First-principles data

We ran HSE06+D3(BJ) on V_O near the a-HfO2/1L-WS2 interface (3.0 Å from interface 2 in a-HfO2, coordinated by 4 Hf) (remark: one site in one model; one charge is only metastable; this method missed its lab check) and found that its vertical level for charge 0 → +1 above the VBM of monolayer WS2 is 1.38 eV, its structural relaxation energy after vertical charging, q = 0 to q = +1 is 0.99 eV and its mass-weighted structural difference between the equilibrium geometries in charge states +1 and 0 is 3.7 amu^½ Å.